- zircon-type hafnium orthosilicate, Ti incorporated on the Hf sublattice paired with N incorporated on the O sublattice, charge +1, atom: Ti with 7 O at 1.93 to 2.47 Å and 1 N at 2.16 Å, part of the defect: PBEsol ΔSCF on r²SCAN geometries (remark: such values missed their lab check, which had only other elements) core-level Ti 2p binding-energy shift (relative to Ti on Hf's site at charge 0) -0.18 eV
- orthorhombic Hf$_{0.5}$Zr$_{0.5}$O$_{2}$ thin film between (111)-oriented TiN electrodes, with 5.6 additional oxygen atoms per square nanometer, Ti atom (bonded to 3 N at 1.98 to 2.11 Å, 2 O at 2.15 to 2.17 Å and 1 Cl at 2.35 Å; bonded to the added Cl; in the electrode's outer plane that the polarization points towards) at Cl on O's site (1.5 Å into the orthorhombic Hf0.5Zr0.5O2 from the electrode's outer plane that the polarization points towards) in a stack: LAK ΔSCF on r²SCAN geometries (remark: atoms' shifts narrowly missed their lab check; one small model of the interface; the oxide has a head-to-head domain wall) core-level Ti 2p binding-energy shift (relative to the same atom without the defect) -0.38 eV
- tetragonal strontium titanium oxide [No. 140], Ir incorporated on the Ti sublattice, charge -1, atom: Ti with 6 O at 1.88 to 1.98 Å, 3.9 Å from the defect: PBEsol ΔSCF on r²SCAN geometries (remark: such values missed their lab check, which had only other elements) core-level Ti 2p binding-energy shift (relative to the perfect crystal) -0.43 eV
- 4H-carborundum, Ti incorporated on the Si sublattice paired with S incorporated on the C sublattice, 4H polytype, charge +2, on the C site with 4 Si at 1.89 Å and the Si site with 4 C at 1.88 to 1.89 Å, atom: Ti with 4 C at 1.97 to 2.25 Å, 1 S at 2.46 Å and 3 Si at 2.62 Å, part of the defect: HSE06 ΔSCF on r²SCAN geometries (remark: such values missed their lab check, which had only other elements) core-level Ti 2p binding-energy shift (relative to Ti on Si's site at charge 0) 0.68 eV
- monoclinic HfO2 [P21/c], Ti on Hf's site next to interstitial F, charge -1, atom: Ti with 7 O at 1.86 to 2.49 Å, part of the defect: HSE06 ΔSCF on r²SCAN geometries (remark: such values missed their lab check, which had only other elements) core-level Ti 2p binding-energy shift (relative to Ti on Hf's site at charge 0) -0.35 eV